DFT results

SevenNet-0 (machine-learned potential) predicts that Y2NiAl4Ge2 (space group No. 139) (remark: without LO-TO splitting) has a maximum zone-center phonon frequency (no LO-TO splitting) of 302 1/cm.
HSE06+D3 predicts that C2H6IAs (space group No. 61) has a calculated Eg of 3.94 eV.
r²SCAN gives Mg3MoN3 (space group No. 63) (ε_biax = +1.6% in the (001) plane) a unit-cell edge length a of 8.533 angstrom, a unit-cell edge length b of 8.820 angstrom, a c of 4.362 angstrom, a density of 4.267 g/cc, a mean distance to the closest neighbouring atom of 2.041 angstrom and a distance from magnesium to the closest atom in its first coordination shell of 2.141 angstrom.
PBEsol predicts that Mn2Co2Ni3 (space group No. 65) (remark: not the ground state) has an average DOS within approximately ±0.2 eV of the Fermi level of 1.219 states/eV per atom, a spin polarization near the Fermi level of 13.21 % and a largest atomic spin magnetic moment of 1.650 μ_B.
BEEF-vdW predicts that CrRu2ZnGa (space group Pmmn) has a net magnetization of 0.23 Bohr magnetons per atom.
OFR2 predicts that Pd3Sn (space group No. 225) has a calculated Eg of 0.00 eV.
LDA gives LiH3N3C3O3Cl (space group No. 160) a calculated Eg of 4.58 eV.
HSE06+D3(BJ) predicts that CS14 (space group No. 166) (remark: without LO-TO splitting) has a maximum zone-center phonon frequency (no LO-TO splitting) of 1562 1/cm.
r²SCAN gives Ni3AgCuGa3 (space group No. 25) (ε_biax = +1.5% in the (100) plane) a distance from Ga to its farthest first-shell neighbor of 2.888 angstrom and a strain along the (100) plane normal of -1.480 %.
WC gives InMnVF6 (space group P-31c) (remark: doubtful: it includes the strain energy of another functional's geometry) an energy relative to the ordered P312 structure of -0.350 meV per atom.
HSE06+D3(BJ) predicts that CuF3 (space group C2/m) (remark: doubtful: the result may have an error that comes from the set-up or the analysis) has a strong-absorption onset (α = 10 μm⁻¹) of 4.035 eV, an optical reflectance for 589 nm light of 8.690 %, a n(589 nm) of 1.836, a n(193 nm) of 0.672 and an imaginary refractive index (193 nm) of 0.946.
MACE-MPA-0 (machine-learned potential) gives Ga6O (space group R-3m) a lowest Γ-point phonon frequency excluding acoustic modes (imaginary reported as negative) of 63.56 1/cm.
r²SCAN+rVV10 gives Hf3TiS6Se2 (space group No. 12) an average Ti-site bond length (6 nearest neighbors) of 2.464 angstrom.
PBEsol gives BaNiSn2 (space group No. 63) (remark: without LO-TO splitting) a maximum zone-center phonon frequency (no LO-TO splitting) of 207 1/cm.
LAK gives Cd5HgO6 (space group No. 12) (ε_biax = +1.6% in the (001) plane) an average DOS within approximately ±0.4 eV of the Fermi level of 0.245 states/eV per atom.
r²SCAN gives SrLaAgSe3 (space group No. 12) an electron effective mass m* of 0.45 m0.
LDA gives MgTl2HfTe4 (space group I-42m) a calculated Eg of 1.00 eV.
PET-MAD-S 1.6 (machine-learned potential) predicts that Ga6AlSb3As4 (space group Imm2) has a lowest Γ-point phonon frequency excluding acoustic modes (imaginary reported as negative) of 42.56 1/cm.
HSE06 predicts that Pb2GeO4 (space group No. 139) has a strong-absorption onset (α = 10 μm⁻¹) of 3.647 eV, an optical reflectance for 589 nm light of 17.26 %, a n(589 nm) of 2.421, an imaginary refractive index (589 nm) of 0.000, a n(193 nm) of 2.580 and an imaginary refractive index (193 nm) of 1.095.
r²SCAN predicts that HfScCu2Si2 (space group No. 11) has a unit-cell edge length a of 6.477 angstrom, a unit-cell edge length b of 3.926 angstrom, a c of 7.201 angstrom, a density of 7.378 g/cc, a mean distance to the closest neighbouring atom of 2.497 angstrom and a ∠(a, c) of the conventional cell of 90.47 degrees.
SevenNet-0 (machine-learned potential) gives Ti5RuFe4 (space group No. 123) a GH of 29.89 GPa, a Hill Young's modulus EH of 84.94 GPa, an elastic tensor component C11 of 273.7 GPa, an elastic tensor component C12 of 137.6 GPa, an elastic tensor component C13 of 139.6 GPa and an elastic tensor component C33 of 237.7 GPa.
TM predicts that Ti3Ru4Ir2Al3 (space group No. 164) (constrained to the Ti3Ru4Ni2Al3 lattice) (remark: doubtful: the average over energy may be far from the value at the Fermi level itself, and can even change the other way) has an average DOS within approximately ±0.4 eV of the Fermi level of 0.485 states/eV per atom.
PET-OMAD-S (machine-learned potential) predicts that Ta5W2 (space group No. 139) has a formation energy of -0.03 eV atom⁻¹.
HSE06 gives Cd6MgZnS6Se2 (space group No. 42) (ε_biax = +1.2% in the (010) plane) a calculated minimum vertical band gap of 2.033 eV.